First-principles data

Ba2RuCdO6 [Fm-3m] by MACE-MPA-0 (machine-learned potential) -> heat of formation -1.9 eV atom⁻¹
MgCdS2 [P3m1] by MACE-MPA-0+D3(BJ) (machine-learned potential) -> heat of formation -1.1 eV atom⁻¹
AlAs5B2Ga2 [#160], R3m ordering, 30% unlike pairs by SevenNet-0 (machine-learned potential) -> heat of formation -0.1 eV atom⁻¹
HfZrRuCo intermetallic [#216] by MACE-MPA-0 (machine-learned potential) -> heat of formation -0.5 eV atom⁻¹
AgNiIn2 [P3m1] by PBEsol -> heat of formation 0.2 eV atom⁻¹
AgInSn intermetallic [#160] by SevenNet-0 (machine-learned potential) (remark: doubtful: it relaxed to a cell whose proportions differ from the given one's by over 8%) -> heat of formation 0.0 eV atom⁻¹
Be2Mg5ZnS8 (beryllium magnesium zinc sulfide) [#5] by HSE06 -> heat of formation -1.3 eV atom⁻¹
CsPbBr3 (cesium lead bromide) [#167] by WC (remark: doubtful: it includes the strain energy of another functional's geometry) -> heat of formation -1.4 eV atom⁻¹